First-principles data

DFT (r2SCAN) run on Ag2ZnSnS4 [I-42m], Br substituting for S, 1 in 16 finished: a-axis lattice constant = 5.523 angstrom, c-axis length = 12.25 angstrom, avg. dopant–NN distance (4 neighbors) = 2.812 angstrom, lattice volume change on a per-atom basis = 1.858 %
DFT-PBEsol run on LaIrCoSi2 [I-4m2], point defect Zn_Co, on 1 of 5 sublattice sites finished: electronic DOS in a window of about ±0.4 eV centered on the Fermi energy = 0.586 states/eV per atom
DFT (r2SCAN) run on Ca2HgSn(110) surface [Fm-3m], 8.0 Å thick film (remark: doubtful) finished: E_vac − EF = 3.52 eV
DFT (r2SCAN) run on Mn2PAs(100) surface [Pmn2_1], 9.7 Å thick film finished: electronic DOS in a window of about ±0.2 eV centered on the Fermi energy = 0.514 states/eV per atom, spin polarization P close to the Fermi level = -20.81 %, maximum site-projected spin moment = 3.296 Bohr magnetons